Computed values

With RPBE + transition-state theory with r2SCAN vibrations, we obtain for Al3Ni (Pnma) (0.2 at.% excess Al) (remark: the same calculation in r2SCAN missed its lab check on diffusion in compounds; leaves out a mechanism that could be faster; a lower path may exist) a local Arrhenius slope at 300 °C, as an activation energy, of the net-transport (not tracer) diffusivity of Al in the a direction of 2.20 eV, a log₁₀ of the a-axis Al diffusivity for net mass transport (not the tracer diffusivity) in cm²/s at 100 °C of -29.8, a log₁₀ of the a-axis Al diffusivity for net mass transport (not the tracer diffusivity) in cm²/s at 300 °C of -19.4 and a log₁₀ of the a-axis Al diffusivity for net mass transport (not the tracer diffusivity) in cm²/s at 400 °C of -16.6.